Calculations on an O atom (bonded to 2 In, 1 Ga and 1 Zn; 2.58 Å from the defect) at an O vacancy holding two H (charge +2; as one H on metal and a hydroxyl; the missing O was bonded to 1 In, 1 Ga and 2 Zn; nearest metals Zn at 1.8 Å, Zn at 2.0 Å, Ga at 2.2 Å, In at 2.9 Å and Zn at 3.3 Å) in amorphous In-Ga-Zn-O (In:Ga:Zn = 2:1:2) with LAK on r²SCAN geometries (remark: such values missed their lab check; a learned potential made the glass) yield a ¹⁷O quadrupole coupling C_Q (eQV_zz/h) of 2.28 MHz. With r2SCAN, we obtain for an O atom (bonded to 1 In, 1 Ga and 2 Zn; to 1 In and 2 Zn without the defect; 3.60 Å from the defect) at interstitial H (charge +1; as a hydroxyl; nearest metals Ga at 2.3 Å, Ga at 2.7 Å, In at 2.8 Å, Zn at 2.9 Å and In at 3.0 Å) in a-InGaZnO4 model prepared by cooling at 3 K/ps (remark: such values missed their lab check; a learned potential made the glass; includes a lasting rearrangement of the glass) a ¹⁷O quadrupole coupling C_Q (eQV_zz/h) of 2.24 MHz and a quadrupole asymmetry parameter η of 0.10. Calculations on an O atom (bonded to 3 In and 1 Ga at 2.11 to 2.26 Å) in amorphous In-Ga-Zn-O (In:Ga:Zn = 3:1:2) (quenched, defect-free, sample ID 2) with r2SCAN (remark: such values missed their lab check; a learned potential made the glass; the sign means little, as η is near 1) yield a ¹⁷O quadrupole coupling C_Q (eQV_zz/h) of -2.48 MHz and a quadrupole asymmetry parameter η of 0.91. Calculations on an O atom (bonded to 1 In, 1 Ga and 1 Zn; 2.47 Å from the defect) at an O vacancy holding one H (charge -1; as H on metal; the missing O was bonded to 2 Ga and 1 Zn; nearest metals Ga at 1.7 Å, Ga at 1.9 Å, Zn at 2.4 Å, Ga at 2.6 Å and Ga at 3.7 Å) in amorphous In-Ga-Zn-O (In:Ga:Zn = 2:1:1) with r2SCAN (remark: such values missed their lab check; a learned potential made the glass; the structure isn't a minimum in HSE06; metals trap two of the electrons, and in HSE06 such forms are almost never as stable as charge +1) yield a ¹⁷O quadrupole coupling C_Q (eQV_zz/h) of 5.21 MHz and a quadrupole asymmetry parameter η of 0.47. Calculations on an O atom (bonded to 2 In and 1 Ga; 3.56 Å from the defect) at interstitial H (charge -1; as a hydroxyl; nearest metals Zn at 2.5 Å, In at 2.7 Å, Ga at 2.8 Å, In at 2.8 Å and In at 3.0 Å) in amorphous In-Ga-Zn-O (In:Ga:Zn = 1:3:2) with HSE06 on r²SCAN geometries (remark: such values missed their lab check; a learned potential made the glass; metals trap two of the electrons, and in HSE06 such forms are almost never as stable as charge +1; includes a lasting rearrangement of the glass) yield a ¹⁷O quadrupole coupling C_Q (eQV_zz/h) of 6.08 MHz. Calculations on an O atom (bonded to 1 Ga and 2 Zn at 1.83 to 2.01 Å) in amorphous Ga-Zn oxide (Ga:Zn = 1:2) (defect-free, quenched sample 2) with LAK on r²SCAN geometries (remark: such values missed their lab check; a learned potential made the glass) yield a ¹⁷O quadrupole coupling C_Q (eQV_zz/h) of 3.70 MHz. With HSE06 on r²SCAN geometries, we obtain for an O atom (bonded to 1 Ga and 2 Zn at 1.84 to 1.98 Å) in amorphous In-Ga-Zn oxide (In:Ga:Zn = 5:1:3) (defect-free, quenched sample 4) (remark: such values missed their lab check; a learned potential made the glass) a ¹⁷O quadrupole coupling C_Q (eQV_zz/h) of 4.65 MHz. Calculations on an O atom (bonded to 1 In and 2 Ga; 2.06 Å from the defect) at interstitial H (charge +1; as a hydroxyl; nearest metals Ga at 2.5 Å, Ga at 2.5 Å, Ga at 2.7 Å, Ga at 2.7 Å and Ga at 2.8 Å) in amorphous In-Ga-Zn-O (In:Ga:Zn = 1:4:1) with r2SCAN (remark: such values missed their lab check; a learned potential made the glass) yield a ¹⁷O quadrupole coupling C_Q (eQV_zz/h) of -4.57 MHz and a quadrupole asymmetry parameter η of 0.72.